Calculated properties

Within optB88-vdW//rev-vdW-DF2, cyclo[CCHCHCHCHCH]_ad + O_ad → cyclo[CCCHCHCHCH]_ad + OH_ad on the (321) surface of Mo (remark: not checked against measurements) is found to have a reaction energy for separately adsorbed reactants and products of 0.19 eV.

the reaction Ru(cymene)(chd)* + O* → Ru(cymene)* + cyclo[CH(O)CH2CH2CHCHCH]* on Ru(10-15) (chd: 1,3-cyclohexadiene, cymene: p-cymene) was studied in RPBE//rev-vdW-DF2 (remark: this method puts whole depositions too far uphill), where its reaction energy for separately adsorbed reactants and products equals 0.57 eV.